{"compound": "SiH3(NMe2) adsorbed on bare WC(0001), ending in W", "system": "coverage 1.14 per nm², intact", "method": "vdW-DF2", "shortest Si_ads–W_surf bond distance [Å]": 2.60}